Calculated properties

wurtzite GaN, Hg substituting for Ga, charge 0, spin 1/2, about Cs symmetry, nucleus: Ga with 4 N at 1.92 to 1.95 Å, 4.79 Å from the atom with the most spin, mean of 2 alike | PBEsol on HSE06 geometries | CQ(⁶⁹Ga) -8.25 MHz | net unpaired spin inside the atomic Voronoi polyhedron 0.001 electrons